First-principles data

Ba2HfPbO6 [P4/mmm] by DFT-PBE → calculated largest eigenvalue gap in the neighborhood of the Fermi level 0.866 eV, calculated energy gap between occupied and unoccupied states 0.866 eV
MgCdZn₄O₆ [#25], v_O× defect (next to 1 Cd and 3 Zn), 24-atom supercell by HSE06@PBE → calculated largest eigenvalue gap in the neighborhood of the Fermi level 1.946 eV, calculated energy gap between occupied and unoccupied states 1.946 eV